First-principles data

## La12Fe6Sn in Im-3, element: Fe
r2SCAN, contact part results
Fermi contact field at the iron nucleus: 14.0 T

## rubidium ferrite in Pna2₁, no. 33, element: Fe
r2SCAN, contact part results
Fermi contact field at the iron nucleus: 31.5 T